Task: estimate the HSE result for CsMg4PAs2 in P4/mmm.
Answer: theoretical minimum direct band gap 1.998 eV, hole effective mass (harmonic mean over directions) 0.949 mₑ, Voigt–Reuss–Hill shear modulus 19.74 GPa, Young's modulus E in the Hill approximation 48.44 GPa, elastic stiffness coefficient c11 84.95 GPa and elastic stiffness coefficient c12 14.53 GPa

Q: What does r2SCAN+D3(BJ) give for strontium peroxide in Cmcm, no. 63 (+1.5% [001] uniaxial strain)?
A: The theoretical minimum direct band gap is 3.401 eV.

Task: estimate the HSE result for the indium gallium arsenide InGa2As3 in Pmm2, no. 25.
Answer: theoretical minimum direct band gap 0.842 eV

Q: What does r2SCAN0 give for Al4NP2As in R3m?
A: The theoretical minimum direct band gap is 1.462 eV.

Task: estimate the r2SCANh result for the cadmium mercury zinc telluride CdHg3Zn2Te6 in P3m1, no. 156.
Answer: theoretical minimum direct band gap 0.753 eV

Task: estimate the HSE result for the rubidium potassium sodium phosphide RbKNaP in P63mc, no. 186.
Answer: theoretical minimum direct band gap 0.873 eV

Task: estimate the HSE result for NaBa2AgBr6 in R3 (at 1 GPa).
Answer: theoretical minimum direct band gap 4.340 eV

Q: What does HISS give for Pb2SnZnSe4 in Pm (on the lattice of Pb2SnZnS4)?
A: The theoretical minimum direct band gap is 1.784 eV.